With rev-vdW-DF2, we obtain for the band of the O-H stretch of hydrogen-bonded OH bonded to Si (the higher in wavenumber of 2 such; one mode per cell) at the reacting site before the step O-H* + Hf(NEtMe)4 → O-Hf(NEtMe)3* + HNEtMe on amorphous SiO₂ with 4.1 OH/nm² (1.5 nm² cell) (remark: not checked against measurements; one small patch, and a learned potential made the glass) an infrared band strength per cell for out-of-plane polarisation of 11 km/mol. With PBEsol, we obtain for the band of the rock of NH2 bonded to Mo (one mode per cell) at the reacting site after the step N-MoF5* + NH3 → N-MoF4(NH2)* + HF (earlier: MoF6 binds at N-H and loses F as HF; one surface proton had also moved) on β-Si₃N₄(0001) with NH₂ and NH coverages of 6.0 and 6.0 nm⁻² (1.5 nm² cell) (remark: not checked against measurements; the product may have lower forms) an infrared band strength per cell for out-of-plane polarisation of 20 km/mol. With PBEsol, we obtain for the band of the antisymmetric Ge-H stretch of GeH3 bonded to Ge (mixed with the antisymmetric Ge-H stretch of GeH3 bonded to Si; 2 modes per cell) at the reacting site after the step Ge2H6(g) → GeH3* + GeH3* (at neighbouring atoms of two dimers in one row (bare Si and bare Ge)) on Si(001)-2×1 with all other surface sites capped by H (2.4 nm² cell) (remark: not checked against measurements; the product may have lower forms; rough, from few k-points) an IR intensity per cell summed over both in-plane directions of 480 km/mol.